First-principles data

compound & symmetry & theory & result \\
\hline
ordered Sb$_{2}$Te$_{0.5}$Se$_{2.5}$ & P2$_{1}$/c, monoclinic & r²SCAN+rVV10 & density 5.64 g/cm³; energy above competing phases 29 meV/atom; cohesive energy 2.94 eV/atom \\
RuCoTc$_{2}$ & Cmcm, orthorhombic & r²SCAN & density 11.44 g/cm³; energy above competing phases 32 meV/atom; cohesive energy 5.90 eV/atom; states at Fermi level 0.51 per eV per atom \\
Ge3Si & P3m1 & r²SCAN+rVV10 & density 4.68 g/cm³; energy above competing phases 25 meV/atom; cohesive energy 4.23 eV/atom \\
Pd$_{2}$HgTe$_{6}$ & R$\bar{3}$, rhombohedral & r²SCAN+rVV10 & density 8.43 g/cm³; cohesive energy 2.97 eV/atom; states at Fermi level 0.412 per eV per atom \\